Computed values

orthorhombic Ca$_{7}$AgZn$_{8}$O$_{16}$ [Pmn2$_{1}$, no. 31] / r2SCANh / heat of formation -2.19 eV atom⁻¹
hexagonal FeMoN$_{2}$ [P6$_{3}$/mmc, no. 194] / r²SCAN / heat of formation -0.40 eV atom⁻¹
triclinic Ba$_{4}$Sr$_{5}$Cd$_{3}$Mo$_{4}$O$_{24}$ [P$\bar{1}$, no. 2] / r²SCAN / heat of formation -2.60 eV atom⁻¹
beta-V2O5 [P21/m] / r2SCAN+U+rVV10 / heat of formation -2.25 eV atom⁻¹ [experiment: V2O5 (Pmmn): formation enthalpy = -1552 kJ/mol (298 K)]
HgSi2O4 [R-3m] / HSE06 / heat of formation -2.48 eV atom⁻¹
monoclinic BeInSiN$_{3}$ [Cc, no. 9] / r²SCAN / heat of formation -0.90 eV atom⁻¹
trigonal Mn$_{6}$Sc$_{2}$O$_{9}$ [P$\bar{3}$1m, no. 162] / HSE06 / heat of formation -2.39 eV atom⁻¹
monoclinic LiBeAl$_{3}$Si$_{33}$C$_{36}$ [Cm, no. 8] / r²SCAN / heat of formation -0.25 eV atom⁻¹
rhombohedral Zr$_{6}$Ni$_{15}$Si$_{7}$ [R3m, no. 160], no spin / r²SCAN / heat of formation -0.76 eV atom⁻¹
YIrB2 [Amm2] / r²SCAN / heat of formation -0.63 eV atom⁻¹
BaPbF6 [R-3] / r²SCAN / heat of formation -2.96 eV atom⁻¹
trigonal NaNb$_{4}$C$_{3}$S$_{2}$ [P$\bar{3}$m1, no. 164] / r²SCAN / heat of formation -0.92 eV atom⁻¹
triclinic Ca$_{16}$AuTi$_{15}$O$_{48}$ [P$\bar{1}$, no. 2] / r2SCANh / heat of formation -3.33 eV atom⁻¹
monoclinic In$_{3}$AsTe$_{3}$ [Cm, no. 8] / r2SCAN+rVV10 / heat of formation -0.39 eV atom⁻¹
monoclinic Fe$_{13}$O$_{20}$ [P2$_{1}$/c, no. 14] / r2SCAN+U / heat of formation -1.65 eV atom⁻¹
KBa6GdZr2Ti6O24 [Cm] / r²SCAN / heat of formation -3.41 eV atom⁻¹
scheelite-type AgReO$_{4}$ / r²SCAN / heat of formation -1.41 eV atom⁻¹ [experiment: formation enthalpy = -176 kcal/mol (298 K)]
orthorhombic KCuZrSe$_{3}$ [Cmcm, no. 63] / r²SCAN / heat of formation -1.33 eV atom⁻¹
monoclinic CuNb$_{2}$O$_{6}$ [P2$_{1}$/c, no. 14] / HSE06 / heat of formation -2.27 eV atom⁻¹
orthorhombic Li$_{2}$WReN$_{4}$ [Pmma, no. 51] / r²SCAN / heat of formation -0.70 eV atom⁻¹
Ba9H2F16 [I4/mmm] / r2SCAN+rVV10 / heat of formation -3.83 eV atom⁻¹
trigonal MgHg$_{2}$Te$_{3}$ [P3m1, no. 156] / r2SCAN+rVV10 / heat of formation -0.44 eV atom⁻¹
monoclinic Zn$_{26}$SnTe$_{27}$ [Cm, no. 8], no spin / r2SCAN+rVV10 / heat of formation -0.50 eV atom⁻¹
monoclinic LiAg$_{24}$Ca$_{7}$F$_{48}$ [Cm, no. 8] / HSE06 / heat of formation -1.91 eV atom⁻¹
tetragonal Hg$_{2}$CdZnS$_{4}$ [I$\bar{4}$2m, no. 121] / r²SCAN / heat of formation -0.54 eV atom⁻¹
tetragonal Mo$_{3}$HSF$_{23}$ [I4mm, no. 107] / optB86b-vdW / heat of formation -2.31 eV atom⁻¹
tetragonal Hf$_{4}$Os$_{5}$Si [P4/mmm, no. 123] / r²SCAN / heat of formation -0.64 eV atom⁻¹
hexagonal AgCd$_{2}$AlS$_{4}$ [P$\bar{6}$m2, no. 187] / r²SCAN / heat of formation -0.70 eV atom⁻¹
tetragonal TiNi$_{5}$Te$_{2}$ [I4/mmm, no. 139], no spin / r²SCAN / heat of formation -0.22 eV atom⁻¹
rhombohedral TaNbC$_{2}$ [R$\bar{3}$m, no. 166] / r2SCAN+rVV10 / heat of formation -0.70 eV atom⁻¹
orthorhombic Sr$_{2}$Zn$_{2}$SnSi [Pmmn, no. 59] / r²SCAN / heat of formation -0.56 eV atom⁻¹
rhombohedral Ti$_{5}$Nb$_{3}$B$_{8}$C$_{4}$ [R$\bar{3}$m, no. 166], no spin / r²SCAN / heat of formation -0.96 eV atom⁻¹